Computed values

crystal  space group  case  functional  D(E) averaged from about 0.4 eV below to about 0.4 eV above EF [states/eV per atom]
Ti4AlGaO2  P-3m1  2 + 2 superlattice  HSE  0.477
Hf2CuPd  P4mm, #99  superlattice with 1/1 periodicity  MVS  0.484
ordered Ta0.5Nb0.5S2  P-6m2, #187  superlattice with 1/1 periodicity  HISS  0.564
HgSnSe  Cmme, #67  -  r²SCAN  0.140